Ta$_3$In$_5$ intermetallic (Im-3m, #229) was studied in PW91 (remark: doubtful: it includes the strain energy of another functional's geometry), where its heat of formation equals 0.51 eV/atom.
The (001) surface plane of TiAu$_2$ intermetallic (I4/mmm, #139) (12.7 Å film) was studied in PBEsol, where its electronic density of states near the Fermi level (within about 0.2 eV) equals 1.048 states/eV per atom, its degree of spin polarisation around E$_F$ equals 13.39 % and its largest single-site spin moment (m$_{max}$) equals 0.335 Bohr magnetons.